Computed values

[r²SCAN + T-matrix and Boltzmann transport] diamond cubic Si (#227), N in an interstitial position, [defect] = 1×10²⁰ cm⁻³, q = -1, ignoring scattering from mobile carriers (remark: this method missed its lab check on dopants that give free carriers; rough, as an atom is too loosely held to be harmonic; its structure depends on the supercell's size): phonon thermal conductivity at 200 K = 154 W/mK, phonon thermal conductivity at 400 K = 75.9 W/mK, phonon thermal conductivity at 600 K = 51.4 W/mK
[HSE06 (partly with r²SCAN force constants) + T-matrix and Boltzmann transport] zinc-blende BP, H-on-P substitution, q = -1, spin 1/2, with off-center relaxation of H, defects at 1×10²⁶ m⁻³, phonon-electron scattering omitted (remark: the same calculation in r2SCAN missed its lab check on dopants that give free carriers; leaves out scattering by the defect's spin or reorientation; from a small supercell, whose images affect the defect strongly): phonon thermal conductivity at 200 K = 257 W/mK, phonon thermal conductivity at 400 K = 130 W/mK, phonon thermal conductivity at 600 K = 95.7 W/mK
[r²SCAN + T-matrix and Boltzmann transport] bixbyite In2O3, Bi-on-In substitution, indium site of C2 point symmetry, charge q = +2, scattering from mobile carriers omitted, [defect] = 1 × 10²⁶ m⁻³ (remark: this method missed its lab check on dopants that give free carriers; the defect's scattering is probably a little low): phonon thermal conductivity at 200 K = 20.1 W/mK, phonon thermal conductivity at 400 K = 9.06 W/mK, phonon thermal conductivity at 600 K = 6.09 W/mK
[r²SCAN + T-matrix and Boltzmann transport] β-Ga2O3 (C2/m), Cd on Ga's site, octahedral Ga site, charge -1, no free-carrier scattering, 1e20 defects/cm³, averaged over directions (remark: this method missed its lab check on dopants that give free carriers; the defect's scattering is probably a little low): phonon thermal conductivity at 200 K = 23.3 W/mK, phonon thermal conductivity at 400 K = 11.5 W/mK, phonon thermal conductivity at 600 K = 7.76 W/mK
[HSE06 (partly with r²SCAN force constants) + T-matrix and Boltzmann transport] zinc-blende GeSi (F-43m), Co on Ge's site, ordered model, neutral, 1 unpaired electron, 1e20 defects/cm³ (remark: the same calculation in r2SCAN missed its lab check; leaves out scattering by the defect's spin or reorientation; rough, as its electronic state depends on the k-points; the real, disordered material conducts heat much less well): phonon thermal conductivity at 200 K = 41.4 W/mK, phonon thermal conductivity at 400 K = 28.2 W/mK, phonon thermal conductivity at 600 K = 22.6 W/mK
[PBEsol (partly with r²SCAN force constants) + T-matrix and Boltzmann transport] cubic diamond (C), Fe in an interstitial position, [defect] = 1×10²⁰ cm⁻³, q = +2, ignoring scattering from mobile carriers (remark: the same calculation in r2SCAN missed its lab check on dopants that give free carriers; from a small supercell, whose images affect the defect strongly): phonon thermal conductivity at 200 K = 586 W/mK, phonon thermal conductivity at 400 K = 311 W/mK, phonon thermal conductivity at 600 K = 287 W/mK
[r²SCAN + T-matrix and Boltzmann transport] rock-salt MgO, Pd-on-Mg substitution, [defect] = 1×10²⁰ cm⁻³, q = +2, ignoring scattering from mobile carriers (remark: this method missed its lab check on dopants that give free carriers; the defect's scattering is probably a little low): phonon thermal conductivity at 200 K = 57.7 W/mK, phonon thermal conductivity at 400 K = 30.8 W/mK, phonon thermal conductivity at 600 K = 20.6 W/mK